Calculated properties

r2SCAN+rVV10 run on HNMe2 adsorbed on α-cristobalite SiO2(101) with 4.9 Si-H per nm², molecular adsorbate, areal density 0.61 nm⁻² finished: shortest interfacial N-Si bond, adsorbate N to substrate Si = 2.26 Å, largest Δd(C-N) on adsorption = 0.012 Å